Calculated properties

With DFT-HSE06, we obtain for EuF5Ni (C2/c) a calculated VBM–CBM gap of 3.33 eV.